DFT results

HSE06 on r2SCAN geometries run on low-density a-InGaZnO4 (ρ = 4.75 g/cm³), O atom (neighbours Ga at 1.81 Å (which has 4 O), Zn at 1.86 Å (3 O), In at 2.44 Å (4 O); 3.69 Å from the defect) at an O vacancy holding one H (charge -1; as H on metal; the missing O was bonded to 2 In and 1 Ga; nearest metals Ga at 1.7 Å, In at 2.6 Å, Ga at 3.2 Å, Zn at 3.3 Å and In at 3.5 Å) (remark: such values missed their lab check; a learned potential made the glass; it may ionize in a larger cell; metals trap two of the electrons, and in HSE06 such forms are almost never as stable as charge +1) finished: quadrupole coupling C_Q of ¹⁷O = -6.87 MHz, field-gradient asymmetry η = 0.42